Computed values

orthorhombic N3 O1 Zr4 [#65], (130) slab; r²SCAN; γ_surf: 1.9 J m⁻²
rhombohedral BaTiO3, (10-10) slab; r²SCAN; γ_surf: 1.0 J m⁻²
orthorhombic Er4 Ga1 Ni3 [#25]; r²SCAN; lowest principal value of ρ_e-ph at 300 K from r2SCAN with any correction for spin-orbit interaction: 36.13 uOhm cm
cubic C1 La3 Pb1 [#221]; r2SCAN+rVV10; density: 7.44 g/cc; energy relative to competing phases: -29 meV per atom; cohesive energy per atom: 5.28 eV atom⁻¹; DOS at the Fermi level: 0.49 per eV per atom
KDyS2 [R-3m]; r²SCAN; bulk modulus: 48 GPa
orthorhombic Ti3 W13 [#38]; r²SCAN; bulk modulus: 272 GPa
orthorhombic Rb2 S5 [#19]; HSE06; theoretical minimum direct band gap: 2.80 eV
rhombohedral Br1 Mo3 Te3 [#148]; r2SCAN+rVV10; density: 6.88 g/cc; energy relative to competing phases: 7 meV per atom; cohesive energy per atom: 4.24 eV atom⁻¹; DOS at the Fermi level: 0.50 per eV per atom
orthorhombic Nb1 Pd1 Si1 [#62], (001) slab; r²SCAN; workfunction: 4.2 eV
hexagonal N2 W1 Zn1 [#194]; r²SCAN; highest principal lattice thermal conductivity (LTC) at 300 K from an r2SCAN phonon BTE calculation: 22.28 W/mK; r2SCAN isotope effect P = (κ_pure − κ_nat)/κ_nat on the lattice thermal conductivity at 300 K: 6.3 %
tetragonal Al8 Co1 Hf2 [#123], (100) slab, no spin; r²SCAN; γ_surf: 1.7 J m⁻²
orthorhombic Co1 Sc1 Sn1 [#62]; r²SCAN; modulus of rigidity: 52 GPa; modulus of elasticity in tension: 130 GPa